DFT results

## PtPbAsO6 (P312), neutral H interstitial, 27-atom cell, from the pure elements
r2SCAN+rVV10 results
remark: doubtful: it includes the strain energy of another functional's geometry
ΔEf: -1.28 eV

## VRuNiGa (I-4m2)
r2SCAN+rVV10 results
average volume per atom: 12.6 Å³ per atom

## CV2 (P-3m1), Sn_V, 1 in 18
r2SCAN results
substitutional energy: 3.29 eV

## ZnV2O4 (R3m)
HSE06 results
remark: doubtful
calculated widest gap in the density of states around EF: 2.194 eV

## LaScNi2Sn2 (10-10) (P-3m1), 7.6 Å film
r2SCAN+SOC results
remark: doubtful: it includes the strain energy of another functional's geometry
specific surface energy: 1.62 J/m²

## Ba2Pt3, (110) film, about 7 Å thick, with Pd for the outermost Pt
PBEsol results
vacuum work function: 2.98 eV

## potassium azide (11-20) (R-3m), 6.2 Å film
r2SCAN+rVV10 results
electron affinity χ: 0.64 eV

## Ti2TaMo6 (C2/m), (100) surface, 7.7 Å film
r2SCAN results
density of states N(E) averaged over approximately EF ± 0.2 eV: 1.036 states/eV per atom

## Pd2Ni (Immm), (001) surface, 12.2 Å film
r2SCAN+rVV10 results
vacuum work function: 4.56 eV

## PbCd3Se2Te2 (010) (Amm2), 10.1 Å film
LDA results
electron affinity χ: 3.98 eV

## La2CoPt3Ge4 (C222)
r2SCAN results
density of states N(E) averaged over approximately EF ± 0.4 eV: 0.482 states/eV per atom
spin polarization P close to the Fermi level: -4.09 %
largest on-site spin moment: 1.515 μB

## AgPS (Pnma), (100) surface, 5.9 Å film
HSE06 results
specific surface energy: 0.19 J/m²